First-principles data

RPBE predicts that Mo diffusion along the Σ3 (111)[1-10] symmetric tilt grain boundary in bcc W (remark: the same calculation in r2SCAN missed its lab check) has a ΔE for moving the solute from its most stable bulk W site to the segregation site (negative = downhill) of -0.11 eV.